Computed values

Within r²SCAN, SrY2S4 (Pnma) is found to have a κ$_{L}$ along the highest-κ direction at room temperature (r2SCAN, BTE) of 3.96 W/(m·K).
Li$_{4}$OsH$_{6}$ (R$\bar{3}$c) was studied in r²SCAN, where its κ$_{L}$ along the highest-κ direction at room temperature (r2SCAN, BTE) equals 5.32 W/(m·K).
Within r²SCAN, wurtzite-derived orthorhombic ZnSnN$_{2}$ (Pna2$_{1}$) is found to have a κ$_{L}$ along the highest-κ direction at room temperature (r2SCAN, BTE) of 46.81 W/(m·K), a direction-averaged phonon thermal conductivity of the isotopically pure crystal at room temperature from the Boltzmann transport equation with r2SCAN of 52.86 W/(m·K), a proportion of heat-carrying phonon scattering due to four-phonon interactions in an r2SCAN BTE calculation at room temperature of 5.8 %, a phonon mean-free-path at a normalised accumulated thermal conductivity of 0.5 at room temperature (Peierls–Boltzmann equation, r²SCAN) of 266.7 nm, a r2SCAN phonon thermal conductivity in the a direction at room temperature from Boltzmann transport theory of 45.13 W/(m·K) and a b-axis lattice thermal conductivity at room temperature from the Boltzmann transport equation with r2SCAN of 44.19 W/(m·K).
Sr$_{2}$HfO$_{4}$ (P4$_{2}$/ncm) was studied in r²SCAN, where its κ$_{L}$ along the highest-κ direction at room temperature (r2SCAN, BTE) equals 2.75 W/(m·K).
ordered InSb$_{0.5}$P$_{0.5}$ (I$\bar{4}$2d) was studied in r²SCAN, where its κ$_{L}$ along the highest-κ direction at room temperature (r2SCAN, BTE) equals 14.04 W/(m·K) and its lattice thermal conductivity enhancement on isotopic purification at room temperature (r2SCAN) equals 0.37 %.
Within r2SCAN+rVV10, BaIn$_{2}$Sb$_{4}$ (Pnma) is found to have a κ$_{L}$ along the highest-κ direction at room temperature (r2SCAN, BTE) of 1.60 W/(m·K) and a relative increase in κ$_{ph}$ at room temperature with all elements monoisotopic (r²SCAN including dispersion forces) of 0.53 %.
Cu$_{2}$HgSiSe$_{4}$ (I$\bar{4}$2m) was studied in r2SCAN+rVV10, where its κ$_{L}$ along the highest-κ direction at room temperature (r2SCAN, BTE) equals 1.44 W/(m·K).
Within r²SCAN, SrZnO$_{2}$ (Pnma) is found to have a κ$_{L}$ along the highest-κ direction at room temperature (r2SCAN, BTE) of 6.50 W/(m·K).
K3AuS2 (R-3c) was studied in r²SCAN, where its κ$_{L}$ along the highest-κ direction at room temperature (r2SCAN, BTE) equals 1.96 W/(m·K) and its lattice thermal conductivity enhancement on isotopic purification at room temperature (r2SCAN) equals 0.4 %.
Within r2SCAN+rVV10, CdAlBiTe (Pmn21) (temperature: 300) is found to have a κ$_{L}$ along the highest-κ direction at room temperature (r2SCAN, BTE) of 5.42 W/(m·K), a direction-averaged phonon thermal conductivity of the isotopically pure crystal at room temperature from the Boltzmann transport equation with r2SCAN of 4.36 W/(m·K), a proportion of heat-carrying phonon scattering due to four-phonon interactions in an r2SCAN BTE calculation at room temperature of 22.7 %, a phonon mean-free-path at a normalised accumulated thermal conductivity of 0.5 at room temperature (Peierls–Boltzmann equation, r²SCAN) of 115.8 nm, a r2SCAN phonon thermal conductivity in the a direction at room temperature from Boltzmann transport theory of 5.42 W/(m·K) and a b-axis lattice thermal conductivity at room temperature from the Boltzmann transport equation with r2SCAN of 3.49 W/(m·K).
Within r²SCAN, chalcopyrite CuGaS$_{2}$ (I$\bar{4}$2d) is found to have a κ$_{L}$ along the highest-κ direction at room temperature (r2SCAN, BTE) of 12.10 W/(m·K).
Within r2SCAN+rVV10, Nd$_{2}$O$_{2}$S (P$\bar{3}$m1) is found to have a κ$_{L}$ along the highest-κ direction at room temperature (r2SCAN, BTE) of 17.62 W/(m·K).